Calculated properties

crystal; system; theory; substitution energy [eV]
L12 PdCu3; Bi atom occupying a Cu lattice site, 1 out of 24; DFT (PBEsol); 0.43